First-principles data

neutral Ga atom interacting with a neutral Ge atom in vacuum, lowest electronic state obtained, classical binary collision, repulsive part of the potential only, gallium on germanium at rest, incident energy in the lab frame | scalar-relativistic r²SCAN (remark: not checked against measurements) | nuclear stopping cross-section ε$_n$ at an incident energy of 196 eV 358 eV Å² | nuclear stopping cross-section ε$_n$ at an incident energy of 588 eV 686 eV Å² | nuclear stopping cross-section ε$_n$ at an incident energy of 1960 eV 1270 eV Å² | nuclear stopping cross-section ε$_n$ at an incident energy of 5880 eV 1950 eV Å²
neutral Zr atom interacting with a neutral Ba atom in vacuum, lowest electronic state obtained, classical binary collision, repulsive part of the potential only, barium on zirconium at rest, incident energy in the lab frame | scalar-relativistic r²SCAN (remark: not checked against measurements) | nuclear stopping cross-section ε$_n$ at an incident energy of 251 eV 691 eV Å² | nuclear stopping cross-section ε$_n$ at an incident energy of 752 eV 1300 eV Å² | nuclear stopping cross-section ε$_n$ at an incident energy of 2505 eV 2330 eV Å² | nuclear stopping cross-section ε$_n$ at an incident energy of 7516 eV 3740 eV Å²
neutral O atom interacting with a neutral Rb atom in vacuum, lowest electronic state obtained, classical binary collision, repulsive part of the potential only, rubidium on oxygen at rest, incident energy in the lab frame | scalar-relativistic r²SCAN (remark: not checked against measurements) | nuclear stopping cross-section ε$_n$ at an incident energy of 634 eV 442 eV Å² | nuclear stopping cross-section ε$_n$ at an incident energy of 1903 eV 802 eV Å² | nuclear stopping cross-section ε$_n$ at an incident energy of 6342 eV 1270 eV Å² | nuclear stopping cross-section ε$_n$ at an incident energy of 19026 eV 1690 eV Å²
an isolated pair of neutral Br and In atoms, lowest electronic state found, classical scattering by the repulsive part of the potential, Br striking In at rest, by laboratory energy | scalar-relativistic r²SCAN (remark: not checked against measurements) | nuclear stopping cross-section ε$_n$ at an incident energy of 170 eV 397 eV Å² | nuclear stopping cross-section ε$_n$ at an incident energy of 509 eV 756 eV Å² | nuclear stopping cross-section ε$_n$ at an incident energy of 1696 eV 1420 eV Å² | nuclear stopping cross-section ε$_n$ at an incident energy of 5088 eV 2220 eV Å²
neutral Al atom interacting with a neutral Se atom in vacuum, lowest electronic state obtained, classical binary collision, repulsive part of the potential only, selenium on aluminum at rest, incident energy in the lab frame | scalar-relativistic r²SCAN (remark: not checked against measurements) | nuclear stopping cross-section ε$_n$ at an incident energy of 393 eV 493 eV Å² | nuclear stopping cross-section ε$_n$ at an incident energy of 1178 eV 844 eV Å²
an isolated pair of neutral Ca and W atoms, lowest electronic state found, classical scattering by the repulsive part of the potential, Ca striking W at rest, by laboratory energy | scalar-relativistic r²SCAN (remark: not checked against measurements) | nuclear stopping cross-section ε$_n$ at an incident energy of 122 eV 150 eV Å² | nuclear stopping cross-section ε$_n$ at an incident energy of 365 eV 283 eV Å² | nuclear stopping cross-section ε$_n$ at an incident energy of 1218 eV 520 eV Å² | nuclear stopping cross-section ε$_n$ at an incident energy of 3654 eV 818 eV Å²
neutral W atom interacting with a neutral Hg atom in vacuum, lowest electronic state obtained, classical binary collision, repulsive part of the potential only, mercury on tungsten at rest, incident energy in the lab frame | scalar-relativistic r²SCAN (remark: not checked against measurements) | nuclear stopping cross-section ε$_n$ at an incident energy of 209 eV 601 eV Å² | nuclear stopping cross-section ε$_n$ at an incident energy of 627 eV 1180 eV Å² | nuclear stopping cross-section ε$_n$ at an incident energy of 2091 eV 2350 eV Å² | nuclear stopping cross-section ε$_n$ at an incident energy of 6273 eV 4130 eV Å²
neutral Hg atom interacting with a neutral Tl atom in vacuum, lowest electronic state obtained, classical binary collision, repulsive part of the potential only, mercury on thallium at rest, incident energy in the lab frame | scalar-relativistic r²SCAN (remark: not checked against measurements) | nuclear stopping cross-section ε$_n$ at an incident energy of 198 eV 624 eV Å² | nuclear stopping cross-section ε$_n$ at an incident energy of 594 eV 1240 eV Å² | nuclear stopping cross-section ε$_n$ at an incident energy of 1981 eV 2430 eV Å² | nuclear stopping cross-section ε$_n$ at an incident energy of 5944 eV 4200 eV Å²